Computed values

Al2 Ba3 Ge2 (Immm) by HISS (remark: without LO-TO splitting) => highest zone-center phonon frequency 380 cm-1